DFT results

At the DFT (r2SCAN) level, orthorhombic K2TeOF4 (Cmcm) (P = 4.5 GPa) shows a mean electron mass of 1.87 electron masses.
According to DFT (PBE), Lu4CoGe12 (Im-3m) has an energy of formation of -0.28 eV per atom.
According to HSE06@PBE, wurtzite-derived zinc silicon nitride has a calculated smallest direct gap of 5.201 eV.
At the PBE+D3(BJ) level, tsumoite (bismuth monotelluride) shows a lattice constant a of 4.427 Å, a lattice constant c of 23.80 Å, a density of 8.301 g/cm³, a mean distance to the nearest neighbour of 3.103 Å, a shortest distance from Te to its first shell of neighbours of 3.076 Å and a longest distance from Te to its first shell of neighbours of 3.251 Å. In experiments on BiTe (P-3m1), a = 6.47 Å (298 K) and the density is 8.16 g/cm³ (tsumoite, natural mineral, directly measured).